Computed values

monoclinic C2 Li1 Na3 O6 (space group Cm) | MACE-MPA-0 (machine-learned potential) | V/N: 12.4 Å3/atom
monoclinic Cd6 Se1 Te5 (space group Cm) | MACE-MPA-0+D3(BJ) (machine-learned potential) | V/N: 34.0 Å3/atom